First-principles data

Crystal; Case; Functional; Remark; NQCC C_Q for ¹⁷O [MHz]
amorphous InGaZnO4 (cooled at 270 K/ps); "O atom (bonded to 1 In, 2 Ga and 1 Zn; 2.89 Å from the defect) at interstitial H (charge -1; as H on metal; nearest metals Zn at 1.7 Å, In at 1.9 Å, Zn at 2.6 Å, Ga at 2.8 Å and Ga at 3.0 Å)"; LAK on r²SCAN geometries; "such values missed their lab check; a learned potential made the glass; usually not the lowest form at this charge"; -1.86